First-principles data

ordered ZnS0.75Te0.25 (No. 8), As-on-S substitution (site 5 of 6), 1 in every 12 substituted
functional: r²SCAN+D4
substitution energy: 2.17 eV

Rh2O3(II)-type Fe2O3, Zn-on-Fe substitution, 1 in every 16 substituted
functional: BEEF-vdW
remark: doubtful: it includes the strain energy of another functional's geometry
substitution energy: -0.70 eV

Rb2Ag2SeTe (No. 187), Pb-on-Ag substitution (next to 3 Te), 1 in every 8 substituted
functional: r²SCAN+rVV10
substitution energy: 1.38 eV

LaCuIrGe2 (No. 119), Pd-on-Ir substitution, 1 in every 5 substituted
functional: MACE-MPA-0 (machine-learned potential)
substitution energy: -0.59 eV

BaW2O6 (No. 12), Mn-on-W substitution, 1 in every 8 substituted
functional: r²SCAN
substitution energy: -0.45 eV

Hf3Pt4Si4 (No. 12), Ni-on-Si substitution (next to 3 Hf and 6 Pt), 1 in every 12 substituted
functional: r²SCAN
substitution energy: 1.42 eV

L12 Ni3Fe (No. 221), Na-on-Ni substitution, 1 in every 24 substituted
functional: LDA
remark: doubtful: it includes the strain energy of another functional's geometry
substitution energy: 2.83 eV

hexagonal Ga2S3 (No. 169), Co-on-Ga substitution (site 1 of 2), 1 in every 12 substituted
functional: r²SCAN
substitution energy: 1.78 eV

B6P5Sb (Cm), Ge substituting for P (site 4 of 5), 1 in 10
functional: vdW-DF3-opt2
remark: doubtful: it includes the strain energy of another functional's geometry
substitution energy: 1.78 eV

PdAuSn (No. 107), Cd-on-Au substitution, 1 in every 9 substituted
functional: mBEEF
remark: doubtful: it includes the strain energy of another functional's geometry
substitution energy: 0.20 eV

Hf4AuZnC2 (P-6m2), B substituting for C, 1 in 8
functional: MACE-MPA-0 (machine-learned potential)
substitution energy: 1.10 eV

Pt2Cu (No. 156), Ag-on-Cu substitution (next to 3 Cu and 9 Pt), 1 in every 12 substituted
functional: HSE
remark: doubtful: it includes the strain energy of another functional's geometry
substitution energy: 0.46 eV

LiAlMo2O8 (No. 2), vanadium-on-Mo substitution (site 1 of 2), 1 in every 8 substituted
functional: HSE
substitution energy: 0.89 eV

ZnV2O4 (I41/amd), Ru substituting for V, 1 in 8
functional: r²SCAN
remark: doubtful: the cells may be in different spin or electronic states, so their differences needn't come from the stated change
substitution energy: 3.88 eV

Hf2ZrVS8 (No. 10), Cl-on-S substitution (next to 2 Hf and 1 V), 1 in every 16 substituted
functional: rVV10
substitution energy: -0.97 eV

stannite Cu2CdSnS4 (I-42m), Au substituting for Cu, 1 in 8
functional: r²SCAN+rVV10
substitution energy: 0.97 eV

Ba3RhC3N3 (No. 176), Al-on-C substitution, 1 in every 12 substituted
functional: r²SCAN
substitution energy: 1.71 eV

InGa3N2Sb2 (No. 5), Cd-on-In substitution, 1 in every 4 substituted
functional: LDA
substitution energy: 0.67 eV

Ti3AlC (No. 166), Br-on-C substitution, 1 in every 7 substituted
functional: BEEF-vdW
remark: doubtful: it includes the strain energy of another functional's geometry
substitution energy: 5.07 eV

Co3PtAl4 (No. 123), Ge-on-Al substitution, 1 in every 16 substituted
functional: GGA-PBEsol
substitution energy: 1.10 eV

WAl5 (No. 182), Cu-on-W substitution, 1 in every 6 substituted
functional: GGA-PBEsol
substitution energy: 1.81 eV

SrRu2SiP (I4mm), Cu substituting for Ru, 1 in 10
functional: vdW-DF2
remark: doubtful: it includes the strain energy of another functional's geometry
substitution energy: 1.13 eV

TiRh3 (Pm-3m), Mo substituting for Ti, 1 in 8
functional: r²SCAN
substitution energy: 1.35 eV

hexagonal GeSb4Te7 (P-3m1), W substituting for Sb (site 2 of 2), 1 in 16
functional: r²SCAN
remark: doubtful: it includes the strain energy of another functional's geometry
substitution energy: 1.39 eV